Simulation summary

r2SCAN predicts that a S_Sc center in L12 scandium trialuminide (space group Pm-3m) (remark: not checked against measurements) has a trace of the relaxation volume tensor of 6.6 Å³, a minimum dE_f/dε over defect orientations for biaxial tensile strain in the (001) plane of -123 meV/%, an upper bound over defect orientations of the formation energy change per unit tensile biaxial strain in the (001) plane of -31 meV/%, a rate of change of the formation energy with uniaxial-stress tensile strain along [100], lowest value over orientations of -51 meV/% and a strain sensitivity of the defect formation energy under [100] uniaxial tensile stress, signed maximum over orientations of 25 meV/%.